DFT results

When La2Sn3Zn3 [Pmmm] is calculated with r2SCAN, the imaginary part of the interband dielectric function at 3 eV is 8.0 and the imaginary part of the interband dielectric function at 5 eV is 8.0.